Simulation summary

TiTaMo6 (P4/mmm), +3% uniaxial strain along [100]; EAM (force field); energy relative to the unstrained cell: 12.26 meV/atom; uniaxial stress, positive in tension: 8.241 GPa